Calculated properties

We ran PBEsol ΔSCF on r2SCAN+rVV10 geometries on a surface Ta atom (bonded to 5 N, and to O of the adsorbate; 0.6 Å below the adsorbate-free surface's top heavy atom) beside intact adsorbed EtOH on bare cubic TaN(100), distorted (coverage 0.65 per nm²) (remark: its lab check passed, but had no case like this; the thin slab distorts; the surface is metastable, as it has a lower form; the slab is probably too thin, so it may be 0.4 eV off) and found that its binding energy offset of the tantalum 4f7/2 photoemission peak from the substrate's own peak is -0.11 eV.